We ran PET-OMat-S (machine-learned potential) on CoPt₇ (I4/mmm, no. 139) and found that its bulk modulus is 222 GPa.